DFT results

According to PBE+U, NdGdBiSb3 [C2/m] has a formation energy of -0.72 eV per atom.
According to r²SCAN, Ag4Cu3Al [I4/mmm] has a formation energy of 0.05 eV per atom.